formula & case & theory & remark & Cu 2p3/2 binding energy shift relative to the substrate peak [eV] & initial-state component of the Cu 2p3/2 binding energy shift with respect to the substrate line [eV] & core-hole screening contribution to the Cu 2p3/2 BE shift relative to the substrate signal [eV] \\
\hline
bare (111) face of Cu$_{2}$O & surface Cu atom (bonded to O, and to O of the adsorbate; 0.6 Å below the adsorbate-free surface's top heavy atom) beside intact adsorbed EtOH, coverage 0.81 per nm² & r2SCAN ΔSCF on r2SCAN+rVV10 geometries & its lab check passed, but had no case like this; another termination may be more stable; the surface is metastable, as it has a lower form; includes a rearrangement of the slab; less sure for a transition metal in a compound & 0.30 & -0.20 & 0.50 \\